Crystal  Space group  System  Theory  Work function [eV]
(010) monoclinic As2 Co1 Rh1 surface  No. 11  7.0 Å film  r2SCAN+rVV10  5.3
(001) orthorhombic Ga1 Ni1 Yb1 surface  No. 62  3.7 Å film  PBEsol  2.8